crystal, case, method, remark, result
Ga dangling bond (backed by three N) with added NH2 near the interface of Al2SiO5 on GaN(0001), "0.8 Å inside GaN from interface 1, Al2SiO5/GaN on the (0001) Ga face", HISS, one site in one model; a metastable level in HSE06; a lower structure may be missing; the passivant also bonds to other atoms; its depth differs with its charge; the same calculation in HSE06 missed its lab check, thermodynamic charge transition level ε(+2/+1) referenced to the GaN valence band maximum 1.53 eV; thermodynamic charge transition level ε(+1/0) referenced to the GaN valence band maximum 0.78 eV
N vacancy plus H close to the interface between SiO2 and a polar face of GaN, "5.9 Å inside GaN from interface 2, SiO2/GaN on the (000-1) N face", TASK, one site in one model; one charge is only metastable; the passivant doesn't stay bonded at the defect; an unsure charge correction; its depth differs with its charge; the same calculation in HSE06 missed its lab check, thermodynamic charge transition level ε(+4/+2) referenced to the GaN valence band maximum -0.26 eV; thermodynamic charge transition level ε(+3/+2) referenced to the GaN valence band maximum -0.81 eV
an O vacancy near the interface of HfO2 on GaN(0001), "3.0 Å into the amorphous HfO2 from interface 1, the Ga face, (0001), of GaN against HfO2, at a site bonded to 3 Hf", HISS, one site in one model; one charge is only metastable; the glass itself may hold the carrier; includes a wider rearrangement of the stack; the defect moves or rebonds away from this site; a lower structure may be missing; the same calculation in HSE06 missed its lab check, thermodynamic charge transition level ε(+2/+1) referenced to the GaN valence band maximum 4.33 eV
substitutional O at the N dangling-bond site (two Si neighbours) close to the Si3N4/GaN polar-face interfaces, "2.5 Å into amorphous Si3N4 from interface 2 (N face, (000-1), of GaN)", HSE, one site in one model; the glass itself may hold the carrier; this method missed its lab check, thermodynamic charge transition level ε(+2/+1) referenced to the GaN valence band maximum 0.66 eV
a Ga vacancy near the interface of pseudomorphic Al0.25Ga0.75N on GaN(0001), "1.6 Å into the Al0.25Ga0.75N from interface 1, the Ga face, (0001), of GaN against Al0.25Ga0.75N, at a site bonded to 4 N", r²SCAN, one site in one model; a metastable level in HSE06; the defect moves or rebonds away from this site; the same calculation in HSE06 missed its lab check, thermodynamic charge transition level ε(+3/+2) referenced to the GaN valence band maximum 0.39 eV
missing aluminum atom near the interface of Al0.5Ga0.5N coherently grown on GaN(0001), "depth 4.1 Å in Al0.5Ga0.5N from interface 1, GaN Ga-face (0001) contacting Al0.5Ga0.5N, bonded to 4 N", HISS, one site in one model; a metastable level in HSE06; the defect moves or rebonds away from this site; a broken-symmetry spin state; the same calculation in HSE06 missed its lab check, thermodynamic charge transition level ε(+2/+1) referenced to the GaN valence band maximum 0.53 eV
oxygen vacancy near the Al2O3/GaN(0001) interface, "4.8 Å into amorphous Al2O3 from interface 1 (Ga face, (0001), of GaN)", HSE, one site in one model; a lower state of another sort isn't counted; a lower structure may be missing; this method missed its lab check, thermodynamic charge transition level ε(+2/0) referenced to the GaN valence band maximum 2.05 eV